DFT results

| compound | case | functional | interatomic distance of the closest molecule–inhibitor hydrogen–hydrogen pair [Å] | vertical distance of the precursor's Hf above the undisturbed layer's highest heavy atom [Å] | Q_Bader(adsorbate) [e] |
|---|---|---|---|---|---|
| Cu(111) (clean surface) | bis(cyclopentadienyl)dimethylhafnium adsorbed on a full inhibitor layer of aniline (bound by aniline → C6H6N* + ½ H2; 5.4 per nm²), 1.48 nm² periodic slab model | r²SCAN+rVV10 | 2.21 | 4.3 | 0.00 |